DFT results

We ran r2SCAN+rVV10 on RbOH·H₂O in Cmc2₁ and found that its total magnetic moment per atom is 0.0 μB/atom. When Ag₃CuF₆ in Fm-3m is calculated with r²SCAN, the volume per atom is 14 Å^3/atom. We ran PBE on CoGa3 in P42/mnm and found that its total magnetic moment per atom is 0.0 μB/atom. When C₂CaN₂Ni in R-3m is calculated with r²SCAN, the formation energy per atom is -0.3 eV atom⁻¹.